Computed values

Formula	Symmetry	System	Method	Result
Ti<sub>2</sub>SrBaO<sub>6</sub>	No. 123	[100] axis strained uniaxially by +1.2%	PET-OMAD-S (machine-learned potential)	energy relative to the unstrained cell 1.507 meV/atom; uniaxial stress, positive in tension 3.289 GPa
YKS<sub>2</sub>	No. 166	[1-100] axis strained uniaxially by +3%	MACE-MPA-0 (machine-learned potential)	energy relative to the unstrained cell 5.372 meV/atom; uniaxial stress, positive in tension 2.194 GPa
Al6Sb5As	Pm	-3% uniaxial strain along [100]	PET-MAD-S 1.6 (machine-learned potential)	energy relative to the unstrained cell 5.803 meV/atom; uniaxial stress, positive in tension -2.204 GPa
ordered Mg<sub>0.75</sub>Zn<sub>0.25</sub>O	No. 221	+1.6% isotropic strain within the (001) plane	PET-MAD-S 1.6 (machine-learned potential)	energy relative to the unstrained cell 4.454 meV/atom; mean in-plane stress, positive in tension 4.547 GPa
NbScSr<sub>4</sub>O<sub>8</sub>	No. 12	+1% strain along [010], no Poisson relaxation	PBE	energy relative to the unstrained cell 0.976 meV/atom; uniaxial stress, positive in tension 2.224 GPa
ordered Si<sub>0.5</sub>Ge<sub>0.5</sub>	No. 44	ε<sub>biax</sub> = -1.5% in the (001) plane, all other strains zero	PBEsol	energy relative to the unstrained cell 5.941 meV/atom; mean in-plane stress, positive in tension -2.895 GPa
β-HGaO2	Pmn21	-1% biaxial strain in the (001) plane	r²SCAN	energy relative to the unstrained cell 1.750 meV/atom; mean in-plane stress, positive in tension -3.591 GPa
SnTiBa<sub>2</sub>O<sub>6</sub>	No. 123	+1.6% isotropic strain within the (100) plane	PBEsol	energy relative to the unstrained cell 6.337 meV/atom; mean in-plane stress, positive in tension 4.827 GPa
Zn<sub>6</sub>Cd<sub>2</sub>SeS<sub>5</sub>Te<sub>2</sub>	No. 35	+2% isotropic strain within the (001) plane	PET-OMAD-S (machine-learned potential)	energy relative to the unstrained cell 4.143 meV/atom; mean in-plane stress, positive in tension 1.397 GPa
V<sub>3</sub>Nb<sub>3</sub>S<sub>8</sub>	No. 6	+2.4% isotropic strain within the (100) plane	MACE-MPA-0 (machine-learned potential)	energy relative to the unstrained cell 9.447 meV/atom; mean in-plane stress, positive in tension 3.263 GPa
NiAs-type CrTe	No. 194	shear strain of +5.4% between the [1-100] and [0001] directions	PET-OMat-S (machine-learned potential)	energy relative to the unstrained cell 5.591 meV/atom; shear stress 1.431 GPa
cubic perovskite MgCsF<sub>3</sub>	-	+1.6% isotropic strain within the (001) plane	PET-MAD-S 1.6 (machine-learned potential)	energy relative to the unstrained cell 2.586 meV/atom; mean in-plane stress, positive in tension 1.686 GPa